Computed values

Q: What does scalar-relativistic ωB97M-V give for a free pair of neutral boron and bismuth atoms (lowest-energy state found, zero impact parameter, as a function of c.m. collision energy) (remark: not checked against measurements)?
A: The closest-approach distance at 300 eV is 0.657 Å, the closest-approach distance at 1000 eV is 0.4424 Å and the closest-approach distance at 3000 eV is 0.2882 Å.

Task: estimate the DD-PBE0 result for missing oxygen atom in amorphous In-Ga-Zn oxide with In, Ga and Zn in the atomic ratio 2:1:3 (simulation cell of 162 atoms, sample ID 6) (remark: a learned potential made the glass; not checked against measurements).
Answer: (+2/0) charge transition level below the conduction band minimum, between the most stable site of each charge state -0.10 eV